formula & symmetry & method & result \\
\hline
Ta3Mn2Co5B5 & Pmmn & DFT-PBE & V/N 10.2 Å³ per atom \\
MoCSi & I4mm & DFT-r2SCAN & E_form 0.44 eV/atom \\